First-principles data

| Crystal | Symmetry | Method | Mixing energy relative to Mo2STe3 and Mo2SSe3 in the Pmn21 structure [meV atom⁻¹] |
|---|---|---|---|
| Mo4S2Te5Se | Pm, monoclinic | SCAN+rVV10 | 1.192 |